Simulation summary

formula; symmetry; system; theory; remark; surface energy [J/m2]
ordered Sn0.1Si0.9; No. 82; (3 1 0) facet; r²SCAN; -; 1.47
CHf2I2; No. 11; (0 0 1) facet; r²SCAN+rVV10; -; 0.13
Zr15WO9N16; R3; (11-20) surface; r²SCAN; -; 1.52
Bi2Se; P-3m1; (0001) surface; r²SCAN+rVV10; -; 0.15
Ge10Ir4Lu5; No. 127; (1 1 0) facet; r²SCAN; -; 1.26
y-YDS; -; (0 1 2) facet; r²SCAN; -; 1.22
CsFPb26Se26; No. 225; (1 1 0) facet; r²SCAN; -; 0.35
Cr2La3O12Ru2Sr; No. 26; (0 1 0) facet; r²SCAN; -; 1.46
Ga2Nd2O7Sr; No. 1; (3 1 1) facet; r²SCAN; -; 1.28
Na3SbO4 (trisodium antimonate); No. 13; (0 1 1) facet; r²SCAN; -; 0.72
CaO6Ti4; No. 63; (1 3 0) facet; r²SCAN; -; 1.07
Hf3TaPb2B6; P3m1; (0001) surface; r²SCAN; -; 0.10
Ir7Ta; No. 187; (20-21) facet; r²SCAN; -; 2.87
La7ScTi8Sb8O48; P312; (10-10) surface; r²SCAN; may be polar; 1.56
Ga3Ge2Ni3; No. 160; (0001) facet, ISPIN = 1; r²SCAN; -; 1.19
GeNa2P2Sn; No. 31; (0 1 2) facet; r²SCAN+rVV10; may be polar; 0.74